crystal & symmetry & system & theory & result \\
\hline
Cd3SeS2 & Imm2, #44 & - & r2SCAN+D3(BJ) & mean atomic volume 26.1 Å³ per atom \\
ordered In0.25Al0.75N (11-20) & P3m1, #156 & 4.8 Å slab & DFT (PBEsol) & ionisation energy 5.28 eV \\